Calculated properties

C6H4Br2O2S in Pc, biaxial ε_∥ = +1%, (001) plane / r²SCAN+D3(BJ) / a-axis length: 4.005 Å / b lattice parameter: 11.24 Å / c-axis lattice parameter: 9.703 Å / volumetric mass density: 2.421 g/cc / nearest-neighbor distance averaged over all atoms: 1.342 Å / minimum first-shell distance around S: 1.724 Å
Ni8Ga in I4/mmm / DFT-r2SCAN / V/N: 10.8 Å³ per atom
CsKTeSe in P3m1 / MS1 / conduction-band effective mass: 0.39 mₑ
MgV4Co5 in P4/mmm / optB88-vdW / net spin moment: 0.65 Bohr magnetons per atom
CoPtCuAl3 in Cmmm / SG4 / N(E) within ~0.4 eV of E_F: 0.409 states/eV per atom
NiAg3Al3 in R3m / PET-OMat-S (machine-learned potential) / formation enthalpy: -0.06 eV/atom
Zn3STe2 in C222, -0.75% biaxial strain in the (001) plane / MACE-MPA-0 (machine-learned potential) / E_strain: 0.593 meV/atom / mean biaxial stress (tension positive): -0.545 GPa
Gd2Mn2O7 in C2/m, -3.6% strain applied along the [100] axis / DFT-HSE06 / net spin moment: 1.82 Bohr magnetons per atom
In2Al3N5 in R3m / DFT-r2SCAN / V/N: 12.4 Å³ per atom
Ti5WNi4 in P4/mmm / DFT-r2SCAN (remark: doubtful: it includes the strain energy of another functional's geometry) / formation enthalpy: -0.26 eV/atom
HfTaSe4 in P-3m1 / r²SCAN+rVV10 / compression modulus: 39 GPa
NbW2Mo8 in C2/m, biaxial ε_∥ = +2.4%, (001) plane / OFR2 / computed energy gap: 0.00 eV